Calculated properties

* bixbyite In2O3 (Ia-3), Mo on In's site next to interstitial F, charge 0, spin 1, on the In site with 6 O at a mean 2.19 Å, about C1 symmetry, nucleus: Mo with 6 O at 1.96 to 2.17 Å and 1 F at 2.07 Å, part of the defect and with the most spin: PBEsol on HSE06 geometries (remark: transition-metal guests' couplings missed their lab check; the orbital term is left out, and may be large) A_iso(⁹⁵Mo) 54.5 MHz, anisotropic ⁹⁵Mo hyperfine constant b (A∥ = a + 2b) -9.14 MHz